First-principles data

formula & system & theory & remark & ²⁷Al Fermi contact coupling A_iso [MHz] & ²⁷Al anisotropic hyperfine constant b (A∥ = a + 2b) [MHz] \\
\hline
aluminum nitride & Ga incorporated on the Al sublattice adjacent to S incorporated on the N sublattice, charge 0, spin 1/2, about Cs symmetry, nucleus: Al with 4 N at 1.89 to 1.92 Å, 2.64 Å from the atom with the most spin, mean of 2 alike & hybrid DFT (HSE06) & the isotropic part lacks core polarization & -3.34 & 6.13 \\